compound	symmetry	theory	mean distance from the Co site to its 12 nearest neighbours [Å]
CoPdFe2Mn2	P2/m, #10	DFT (r2SCAN)	2.653